First-principles data

[DFT-PBEsol] rhombohedral CSi3 (space group R3m, No. 160): density of states within about 0.2 eV of the Fermi level = 0.231 states/eV per atom, mean Fermi velocity = 8.292 10⁵ m/s
[DFT-PBE] rhombohedral lithium metaantimonate (LiSbO3) (space group R-3, No. 148), under biaxial strain of -1.5% in the (11-20) plane (remark: doubtful): hole mass (harmonic mean over directions) = 3.956 m_e
[DFT-HSE06] trigonal ordered GaTe0.25Se0.5S0.25 (space group P3m1, No. 156), under biaxial strain of +3% in the (0001) plane (remark: doubtful: the step to a band edge, which was taken from another method's bands, may not hold here): computed band gap = 0.74 eV
[DFT-PBEsol] orthorhombic RbLuTi2O6 (space group Amm2, No. 38) (remark: doubtful: it includes the strain energy of another functional's geometry): energy of formation = -2.99 eV per atom